First-principles data

scalar-relativistic CCSD(T) predicts that the isolated neutral K–Cu diatomic system (lowest-energy spin-unrestricted solution found) (remark: unlike r2SCAN's) has a net number of unpaired spins (0.6 Å apart) of 0.00.

scalar-relativistic Hartree-Fock gives the isolated neutral Co–Cu diatomic system (lowest-energy spin-unrestricted solution found) (remark: unlike r2SCAN's) a net number of unpaired spins (0.8 Å apart) of 4, a net number of unpaired spins (1.1 Å apart) of 2, a net number of unpaired spins (1.2 Å apart) of 4, a net number of unpaired spins (1.3 Å apart) of 4, a net number of unpaired spins (1.4 Å apart) of 4 and a net number of unpaired spins (1.5 Å apart) of 4.

scalar-relativistic Hartree-Fock gives the isolated neutral O–Ru diatomic system (lowest-energy spin-unrestricted solution found) (remark: unlike r2SCAN's) a net number of unpaired spins (0.7 Å apart) of 2, a net number of unpaired spins (1.2 Å apart) of 2 and a net number of unpaired spins (1.4 Å apart) of 4.

scalar-relativistic r2SCAN gives the isolated neutral H–Sb diatomic system (lowest-energy spin-unrestricted solution found) a net number of unpaired spins (0.25 Å apart) of 2, a net number of unpaired spins (0.3 Å apart) of 2, a net number of unpaired spins (0.35 Å apart) of 2, a net number of unpaired spins (0.4 Å apart) of 2, a net number of unpaired spins (0.45 Å apart) of 2 and a net number of unpaired spins (0.5 Å apart) of 2.

scalar-relativistic r2SCAN predicts that the isolated neutral S–Rb diatomic system (lowest-energy spin-unrestricted solution found) has a net number of unpaired spins (1.8 Å apart) of 1, a net number of unpaired spins (2 Å apart) of 1, a net number of unpaired spins (2.2 Å apart) of 1 and a net number of unpaired spins (2.4 Å apart) of 1.

scalar-relativistic r2SCAN gives an isolated pair of neutral N and Cu atoms (lowest electronic state found, spin-unrestricted) a net number of unpaired spins (0.9 Å apart) of 2, a net number of unpaired spins (1 Å apart) of 2, a net number of unpaired spins (1.1 Å apart) of 2, a net number of unpaired spins (1.2 Å apart) of 2, a net number of unpaired spins (1.3 Å apart) of 2 and a net number of unpaired spins (1.4 Å apart) of 2.

scalar-relativistic r2SCAN predicts that an isolated pair of neutral Zn and Y atoms (lowest electronic state found, spin-unrestricted) has a net number of unpaired spins (2 Å apart) of 3, a net number of unpaired spins (2.2 Å apart) of 3, a net number of unpaired spins (2.4 Å apart) of 3 and a net number of unpaired spins (2.6 Å apart) of 3.

scalar-relativistic r2SCAN gives the isolated neutral Be–I diatomic system (lowest-energy spin-unrestricted solution found) a net number of unpaired spins (0.45 Å apart) of 1, a net number of unpaired spins (0.5 Å apart) of 1, a net number of unpaired spins (0.6 Å apart) of 1, a net number of unpaired spins (0.7 Å apart) of 1, a net number of unpaired spins (0.8 Å apart) of 1 and a net number of unpaired spins (0.9 Å apart) of 1.

scalar-relativistic CCSD(T) predicts that the isolated neutral Li–Cu diatomic system (lowest-energy spin-unrestricted solution found) (remark: unlike r2SCAN's) has a net number of unpaired spins (0.25 Å apart) of 0.00, a net number of unpaired spins (0.3 Å apart) of 0.00, a net number of unpaired spins (0.35 Å apart) of 0.00, a net number of unpaired spins (0.4 Å apart) of 0.00, a net number of unpaired spins (0.45 Å apart) of 0.00 and a net number of unpaired spins (0.5 Å apart) of 0.00.

scalar-relativistic ωB97M-V gives the isolated neutral Kr–Tc diatomic system (lowest-energy spin-unrestricted solution found) (remark: unlike r2SCAN's) a net number of unpaired spins (1 Å apart) of 1, a net number of unpaired spins (1.3 Å apart) of 1 and a net number of unpaired spins (2.2 Å apart) of 3.

scalar-relativistic r2SCAN predicts that an isolated pair of neutral B and Mg atoms (lowest electronic state found, spin-unrestricted) has a net number of unpaired spins (0.7 Å apart) of 3, a net number of unpaired spins (0.8 Å apart) of 3, a net number of unpaired spins (0.9 Å apart) of 3, a net number of unpaired spins (1 Å apart) of 3, a net number of unpaired spins (1.1 Å apart) of 3 and a net number of unpaired spins (1.2 Å apart) of 3.

scalar-relativistic r2SCAN predicts that the isolated neutral Cr–Ba diatomic system (lowest-energy spin-unrestricted solution found) has a net number of unpaired spins (0.8 Å apart) of 0.00, a net number of unpaired spins (0.9 Å apart) of 0.00, a net number of unpaired spins (1 Å apart) of 0.00, a net number of unpaired spins (1.1 Å apart) of 0.00, a net number of unpaired spins (1.2 Å apart) of 2 and a net number of unpaired spins (2.8 Å apart) of 6.

scalar-relativistic r2SCAN gives the isolated neutral P–La diatomic system (lowest-energy spin-unrestricted solution found) (remark: spin-contaminated, so the true ground state's may differ) a net number of unpaired spins (0.3 Å apart) of 0.00, a net number of unpaired spins (1.5 Å apart) of 0.00 and a net number of unpaired spins (1.6 Å apart) of 0.00.

scalar-relativistic r2SCAN predicts that the isolated neutral Co–I diatomic system (lowest-energy spin-unrestricted solution found) has a net number of unpaired spins (0.8 Å apart) of 0.00, a net number of unpaired spins (0.9 Å apart) of 0.00, a net number of unpaired spins (1 Å apart) of 0.00, a net number of unpaired spins (1.1 Å apart) of 0.00, a net number of unpaired spins (1.2 Å apart) of 2 and a net number of unpaired spins (1.3 Å apart) of 2.

scalar-relativistic r2SCAN gives an isolated pair of neutral C and I atoms (lowest electronic state found, spin-unrestricted) a net number of unpaired spins (0.2 Å apart) of 1, a net number of unpaired spins (0.25 Å apart) of 1, a net number of unpaired spins (0.3 Å apart) of 1, a net number of unpaired spins (0.35 Å apart) of 1, a net number of unpaired spins (0.4 Å apart) of 3 and a net number of unpaired spins (0.45 Å apart) of 3.

scalar-relativistic CCSD(T) predicts that an isolated pair of neutral Ag and Pt atoms (lowest electronic state found, spin-unrestricted) (remark: unlike r2SCAN's) has a net number of unpaired spins (1.2 Å apart) of 5.

scalar-relativistic CCSD(T) predicts that the isolated neutral Kr–Ir diatomic system (lowest-energy spin-unrestricted solution found) (remark: unlike r2SCAN's) has a net number of unpaired spins (2.4 Å apart) of 1.

scalar-relativistic PBE0 predicts that the isolated neutral Au–Bi diatomic system (lowest-energy spin-unrestricted solution found) (remark: unlike r2SCAN's) has a net number of unpaired spins (0.6 Å apart) of 4.

scalar-relativistic MP2 predicts that an isolated pair of neutral Rh and Sb atoms (lowest electronic state found, spin-unrestricted) (remark: unlike r2SCAN's) has a net number of unpaired spins (1.4 Å apart) of 0.00.

scalar-relativistic CCSD(T) predicts that the isolated neutral Li–Ba diatomic system (lowest-energy spin-unrestricted solution found) (remark: less sure, as one determinant describes the pair poorly; unlike r2SCAN's) has a net number of unpaired spins (0.5 Å apart) of 1.

scalar-relativistic r2SCAN gives an isolated pair of neutral Ni and Sb atoms (lowest electronic state found, spin-unrestricted) a net number of unpaired spins (0.3 Å apart) of 1, a net number of unpaired spins (0.35 Å apart) of 1, a net number of unpaired spins (0.4 Å apart) of 1, a net number of unpaired spins (0.45 Å apart) of 1, a net number of unpaired spins (0.5 Å apart) of 1 and a net number of unpaired spins (0.6 Å apart) of 1.

scalar-relativistic Hartree-Fock predicts that the isolated neutral Zr–Tl diatomic system (lowest-energy spin-unrestricted solution found) (remark: unlike r2SCAN's) has a net number of unpaired spins (1.6 Å apart) of 5, a net number of unpaired spins (1.8 Å apart) of 5 and a net number of unpaired spins (2 Å apart) of 5.

scalar-relativistic r2SCAN gives the isolated neutral Cr–As diatomic system (lowest-energy spin-unrestricted solution found) a net number of unpaired spins (1.3 Å apart) of 5, a net number of unpaired spins (1.4 Å apart) of 3, a net number of unpaired spins (1.5 Å apart) of 3 and a net number of unpaired spins (1.6 Å apart) of 3.

scalar-relativistic Hartree-Fock predicts that the isolated neutral Rb–Mo diatomic system (lowest-energy spin-unrestricted solution found) (remark: unlike r2SCAN's) has a net number of unpaired spins (1 Å apart) of 1, a net number of unpaired spins (1.5 Å apart) of 5, a net number of unpaired spins (1.6 Å apart) of 5 and a net number of unpaired spins (1.8 Å apart) of 5.

scalar-relativistic ωB97M-V predicts that an isolated Mg⁰–Mg⁰ atom pair (lowest-energy spin-unrestricted solution found) (remark: unlike r2SCAN's) has a net number of unpaired spins (1.8 Å apart) of 0.00 and a net number of unpaired spins (2 Å apart) of 0.00.

scalar-relativistic PBE0 predicts that the isolated neutral B–Lu diatomic system (lowest-energy spin-unrestricted solution found) (remark: unlike r2SCAN's) has a net number of unpaired spins (0.2 Å apart) of 2 and a net number of unpaired spins (0.3 Å apart) of 0.00.

scalar-relativistic r2SCAN predicts that an isolated pair of neutral La and Au atoms (lowest electronic state found, spin-unrestricted) has a net number of unpaired spins (0.4 Å apart) of 2, a net number of unpaired spins (0.45 Å apart) of 2, a net number of unpaired spins (0.5 Å apart) of 2, a net number of unpaired spins (0.6 Å apart) of 2, a net number of unpaired spins (0.7 Å apart) of 2 and a net number of unpaired spins (0.8 Å apart) of 2.

scalar-relativistic MP2 gives an isolated pair of neutral Mg and Sb atoms (lowest electronic state found, spin-unrestricted) (remark: unlike r2SCAN's) a net number of unpaired spins (0.3 Å apart) of 1.

scalar-relativistic r2SCAN predicts that the isolated neutral Sb–Pb diatomic system (lowest-energy spin-unrestricted solution found) has a net number of unpaired spins (1 Å apart) of 1, a net number of unpaired spins (1.1 Å apart) of 1, a net number of unpaired spins (1.2 Å apart) of 1, a net number of unpaired spins (1.3 Å apart) of 1, a net number of unpaired spins (1.4 Å apart) of 1 and a net number of unpaired spins (1.5 Å apart) of 1.

scalar-relativistic PBE0 predicts that the isolated neutral Ca–Kr diatomic system (lowest-energy spin-unrestricted solution found) (remark: unlike r2SCAN's) has a net number of unpaired spins (1.1 Å apart) of 2.

scalar-relativistic r2SCAN gives the isolated neutral He–Xe diatomic system (lowest-energy spin-unrestricted solution found) a net number of unpaired spins (0.125 Å apart) of 2, a net number of unpaired spins (0.15 Å apart) of 2, a net number of unpaired spins (0.25 Å apart) of 0.00, a net number of unpaired spins (0.3 Å apart) of 0.00, a net number of unpaired spins (0.35 Å apart) of 0.00 and a net number of unpaired spins (0.6 Å apart) of 0.00.

scalar-relativistic r2SCAN gives an isolated pair of neutral Mg and Ca atoms (lowest electronic state found, spin-unrestricted) a net number of unpaired spins (1.3 Å apart) of 2, a net number of unpaired spins (1.4 Å apart) of 2, a net number of unpaired spins (1.5 Å apart) of 2, a net number of unpaired spins (1.6 Å apart) of 2, a net number of unpaired spins (1.8 Å apart) of 2 and a net number of unpaired spins (2 Å apart) of 2.